Computed values

When thorium (Fm-3m, No. 225) is calculated with r²SCAN, the DOS within ~0.2 eV of E_F is 1.238 states/eV per atom and the mean Fermi speed is 6.680 10⁵ m/s. We ran DFT-LDA on the RhCuAl2(110) surface (P4/mmm, No. 123) (8.4 Å thick film) and found that its DOS within ~0.2 eV of E_F is 0.433 states/eV per atom. We ran GGA-PBEsol on Zr2TaC3 (I4/mmm, No. 139) and found that its DOS within ~0.2 eV of E_F is 0.241 states/eV per atom. When the tantalum phosphide(11-20) surface (P-6m2, No. 187) (16.4 Å thick film) is calculated with SCAN, the DOS within ~0.2 eV of E_F is 0.302 states/eV per atom. We ran GGA-PBE on the BaNi2As2(001) surface (C2/m, No. 12) (11.7 Å thick film) and found that its DOS within ~0.2 eV of E_F is 0.677 states/eV per atom. When the ordered Ta0.5Nb0.5(010) surface (Cmmm, No. 65) (9.3 Å thick film) is calculated with GGA-PBE, the DOS within ~0.2 eV of E_F is 1.211 states/eV per atom. When the (100) surface of LiFeP (P4/nmm) (3.7 Å film) is calculated with WC (remark: doubtful), the DOS within ~0.2 eV of E_F is 0.949 states/eV per atom. We ran WC on the Ti2CuAl(110) surface (Pmmm, No. 47) (9.2 Å thick film) and found that its DOS within ~0.2 eV of E_F is 1.132 states/eV per atom. We ran GGA-PBE on Ni2AuSn (Fm-3m, No. 225) and found that its DOS within ~0.2 eV of E_F is 0.519 states/eV per atom and its mean Fermi speed is 6.783 10⁵ m/s. We ran GGA-PBEsol on the (010) surface of PtNiGeSi (P21/m) (3.5 Å film) and found that its DOS within ~0.2 eV of E_F is 0.497 states/eV per atom. We ran r²SCAN on MnP-type palladium monogermanide and found that its DOS within ~0.2 eV of E_F is 0.273 states/eV per atom. When the fluorite-type purple gold(111) surface (3.5 Å thick film) is calculated with DFT-LDA, the DOS within ~0.2 eV of E_F is 0.402 states/eV per atom. When CSi4 (C2/m, No. 12) is calculated with GGA-PBE (remark: doubtful), the DOS within ~0.2 eV of E_F is 0.288 states/eV per atom. We ran GGA-PBEsol on RhAl3 (P-6m2) and found that its DOS within ~0.2 eV of E_F is 0.484 states/eV per atom. We ran r²SCAN on the molybdenum(110) surface (11.1 Å thick film) and found that its DOS within ~0.2 eV of E_F is 0.720 states/eV per atom. We ran GGA-PBE on the (110) surface of L10 NiFe (P4/mmm) (10.7 Å film) (remark: doubtful) and found that its DOS within ~0.2 eV of E_F is 0.972 states/eV per atom and its degree of spin polarisation around E_F is -50.77 %. When CuSnO2 (P4mm, No. 99) is calculated with PBE+D3, the DOS within ~0.2 eV of E_F is 0.467 states/eV per atom and the mean Fermi speed is 3.189 10⁵ m/s. We ran r²SCAN on the (100) surface of CaPd2Ge2 (I4/mmm) (4.3 Å film) and found that its DOS within ~0.2 eV of E_F is 0.684 states/eV per atom. We ran GGA-PBEsol on the GeSi4C(010) surface (Imm2, No. 44) (5.4 Å thick film) and found that its DOS within ~0.2 eV of E_F is 0.447 states/eV per atom. We ran DFT-LDA on the titanium diantimonide(101) surface (I4/mcm, No. 140) (6.5 Å thick film) and found that its DOS within ~0.2 eV of E_F is 0.749 states/eV per atom. We ran GGA-PBE on MgFeB4 (P6/mmm, No. 191) and found that its DOS within ~0.2 eV of E_F is 0.428 states/eV per atom, its degree of spin polarisation around E_F is -0.87 % and its maximum atom-resolved spin moment is 2.083 μ_B. We ran r2SCAN+rVV10 on the PtCu3(010) surface (C2/m, No. 12) (8.1 Å thick film) and found that its DOS within ~0.2 eV of E_F is 0.298 states/eV per atom. When the (100) surface of rutile VO2 (P42/mnm) (6.8 Å film) is calculated with GGA-PBEsol, the DOS within ~0.2 eV of E_F is 0.428 states/eV per atom, the degree of spin polarisation around E_F is 76.00 % and the maximum atom-resolved spin moment is 1.443 μ_B. When the In2GaN2As(010) surface (Imm2, No. 44) (7.5 Å thick film) is calculated with DFT-LDA, the DOS within ~0.2 eV of E_F is 0.172 states/eV per atom.